Calculated properties

1. PbO$_{2}$ (plumbic oxide) (Pa-3): r²SCAN formation energy -0.6 eV/atom; vs measured: PbO2 (tetragonal, P42/mnm): formation enthalpy -0.9584 eV/atom (298 K)
2. PdAsO4 (P2/m): r²SCAN formation energy -0.8 eV/atom
3. BiSn$_{5}$Se$_{6}$ (bismuth tin selenide) (C2/m): rev-vdW-DF2 formation energy -0.4 eV/atom
4. InAlS2 (I4/mcm): r2SCAN+rVV10 formation energy -0.9 eV/atom
5. TaWB$_{2}$ (tantalum tungsten boride) (P2$_{1}$/m): r²SCAN formation energy -0.6 eV/atom
6. Tl$_{2}$Cd$_{23}$Be$_{5}$S$_{30}$ (thallium cadmium beryllium sulfide) (P1): r2SCANh formation energy -0.8 eV/atom
7. LiPrO$_{2}$ (lithium praseodymium oxide) (P2$_{1}$/c): r²SCAN formation energy -3.0 eV/atom
8. Dy$_{2}$MgSiO$_{6}$ (P2$_{1}$/c): r²SCAN formation energy -3.5 eV/atom